With PET-OMat-S (machine-learned potential), we obtain for lithium zinc antimonide (space group P6_3mc) (uniaxial [010] strain of -2.4%) an energy relative to the unstrained cell of 2.294 meV/atom and a uniaxial stress, positive in tension of -1.483 GPa.